Au3Cu2Ag3 (P-4m2), +3% biaxial strain in the (001) plane
functional: EAM (force field)
volume: 15.9 Å³ per atom

ordered Mg0.75Zn0.25O (#65)
functional: DFT-PBE
transverse speed of sound in a polycrystal: 4.785 km/s
elastic Debye temperature: 739.7 K

CoAgAl2 (P4/mmm)
functional: PET-OMat-S (machine-learned potential)
shear modulus (Hill average): 42.24 GPa
Young's modulus (Hill average): 111.8 GPa
elastic constant C11: 195.2 GPa
elastic constant C12: 84.37 GPa
elastic constant C13: 96.77 GPa
elastic constant C33: 95.07 GPa

TiVSi4 (#22)
functional: LDA (VWN)
density of states within about 0.2 eV of the Fermi level: 0.322 states/eV per atom